Simulation summary

Compound, Symmetry, Theory, Mean atomic volume [Å^3/atom]
rhombohedral InBP2, R3m, DFT-PBEsol, 17.9